Computed values

According to HSE06, rhombohedral CsBOTe (space group R-3c, No. 167) has a calculated band gap of 3.62 eV.

At the HSE06 level, CaYCrNbO6 (space group Pc) shows a calculated band gap of 1.32 eV.

At the HSE06 level, rhombohedral Lu16NiTi15O56 (space group R-3m, No. 166) shows a calculated band gap of 3.05 eV.

At the r2SCAN level, cubic Li12SiCl16 (space group I-43m, No. 217) shows a calculated band gap of 4.66 eV.

At the HSE06 level, monoclinic Al5As3S3 (space group P21, No. 4) shows a calculated band gap of 3.11 eV.

At the an optimally tuned hybrid with spin-orbit coupling level, orthorhombic B6AsP5 (space group C222, No. 21) shows a calculated band gap of 1.98 eV.

At the HSE06 level, orthorhombic CsAlO(TeO3) (space group Pnma, No. 62) shows a calculated band gap of 4.98 eV.

At the r2SCAN level, cubic Ti3MoN4 (space group I-43m, No. 217) (remark: without spin-orbit coupling) shows a calculated band gap of 0.06 eV.

According to r2SCAN, La4Y26HgN30 (space group I4/mmm) has a calculated band gap of 0.00 eV.

At the HSE06 level, Mg4SnGe11Se24 (space group P312) shows a calculated band gap of 0.71 eV.

At the DD-RSH-CAM with spin-orbit coupling level, triclinic LiZn4AuSi4F30 (space group P-1, No. 2) shows a calculated band gap of 5.94 eV.

According to DD-r²SCANH with spin-orbit coupling, trigonal Y2O2Se (space group P-3m1, No. 164) has a calculated band gap of 3.66 eV.